DFT results

1. alpha-quartz SiO2 (space group P3221), C on O's site next to interstitial F, charge 0, spin 1/2, about C1 symmetry, nucleus: Si with 3 O at 1.61 Å and 1 C at 1.82 Å, 1.82 Å from the atom with the most spin, mean of 2 alike: DD-PBE0 on HSE06 geometries net spin on the atom (in its Voronoi cell) 0.018 electrons
2. β-SiC, carbon self-interstitial (C_{i}), 3C polytype, charge +1, spin 1/2, about D2 symmetry, nucleus: Si with 4 C at 1.87 to 1.90 Å, 3.08 Å from the atom with the most spin, mean of 4 alike: DD-PBE0 on HSE06 geometries net spin on the atom (in its Voronoi cell) 0.001 electrons
3. monoclinic HfO2, nitrogen–fluorine defect pair (N_{O}–F_{i}), charge -1, spin 1/2, on the O site with 3 Hf at a mean 2.08 Å, about C1 symmetry, nucleus: Hf with 7 O at 2.05 to 2.31 Å and 1 F at 2.20 Å, 4.19 Å from the atom with the most spin: DD-PBE0 on HSE06 geometries (remark: this charge is never the stable one) net spin on the atom (in its Voronoi cell) 0.004 electrons
4. β-Si3N4 (space group P63/m), interstitial Au, charge -2, spin 1/2, about Cs symmetry, nucleus: Au with 4 Si at 2.54 to 2.68 Å and 7 N at 2.65 to 2.88 Å, part of the defect, 2.68 Å from the atom with the most spin: DD-PBE0 on HSE06 geometries (remark: this charge is never the stable one) net spin on the atom (in its Voronoi cell) 0.091 electrons
5. Si, nitrogen–zinc defect pair (NSi–ZnSi), charge 0, spin 1/2, about Cs symmetry, nucleus: Si with 4 Si at 2.35 to 2.36 Å, 3.84 Å from the atom with the most spin, mean of 2 alike: DD-PBE0 on HSE06 geometries net spin on the atom (in its Voronoi cell) 0.016 electrons
6. zinc-blende Si0.5Ge0.5, phosphorus–vacancy defect pair (PGe–VSi), an ordered alloy, charge 0, spin 1/2, about Cs symmetry, nucleus: Si with 4 Ge at 2.39 to 2.41 Å, 2.4 Å from the atom with the most spin, mean of 2 alike: r2SCAN on HSE06 geometries net spin on the atom (in its Voronoi cell) 0.041 electrons
7. cubic diamond (C), fluorine on a lattice site (FC), charge 0, spin 3/2, about C3v symmetry, nucleus: C with 4 C at 1.54 to 1.55 Å, 2.53 Å from the atom with the most spin, mean of 3 alike: r2SCAN on HSE06 geometries (remark: a state with opposed spins is lower; not HSE06's ground state) net spin on the atom (in its Voronoi cell) 0.019 electrons
8. alpha-Al2O3 (space group R-3c), Zr on Al's site, charge 0, spin 1/2, about C1 symmetry, nucleus: Al with 6 O at 1.84 to 1.97 Å, 3.57 Å from the atom with the most spin: DD-PBE0 on HSE06 geometries net spin on the atom (in its Voronoi cell) 0.001 electrons
9. rutile SnO2 (space group P42/mnm), vacancy of Sn, charge -2, spin 1, about Ci symmetry, nucleus: Sn with 6 O at 1.93 to 2.12 Å, 2.1 Å from the atom with the most spin, mean of 2 alike: DD-PBE0 on HSE06 geometries (remark: this charge is never the stable one) net spin on the atom (in its Voronoi cell) -0.005 electrons
10. InP, indium vacancy (VIn), charge 0, spin 1/2, about Cs symmetry, nucleus: In with 3 P at 2.59 to 2.70 Å and 1 In at 3.09 Å, 3.65 Å from the atom with the most spin, mean of 2 alike: PBEsol on HSE06 geometries (remark: a lower, rearranged state exists; the state is in doubt) net spin on the atom (in its Voronoi cell) 0.059 electrons